DFT results

Task: estimate the HSE06 result for tetragonal Nb2Pd [I4/mcm, tetragonal] (biaxial ε∥ = -1.6%, (001) plane).
Answer: density of electronic states g(E) within roughly 0.2 eV on either side of the Fermi level 0.855 states/eV per atom, energy relative to the unstrained structure 10.97 meV atom⁻¹ and mean biaxial stress (tension positive) -6.539 GPa